Computed values

HSE03 gives the (001) facet of AlNbO4 (P2/c) (slab thickness = 9.7 Å) a calculated smallest direct gap of 4.059 eV. HSE06 predicts that platinum-site gallium (Ga_Pt) in CrPtPd6 (P4/mmm) (1-in-4 replacement) (remark: doubtful) has a net spin magnetisation per cell of 9.147 Bohr magnetons. HISS predicts that sulfur-site phosphorus (P_S) (4-fold site) in V3S4 (P63/m) (1-in-16 replacement) has an electronic density of states near the Fermi level (within about 0.4 eV) of 0.181 states/eV per atom. r2SCAN gives the (11-20) facet of MgCN2 (R-3m) (slab thickness = 4.9 Å) a calculated smallest direct gap of 3.606 eV.